Calculated properties

compound; space group; expt.; theory; computed E_gap [eV]
Sb₂S₃; #166; Sb2S3 (stibnite, Pnma): band gap 1.72 eV; HSE06+D3; 0.9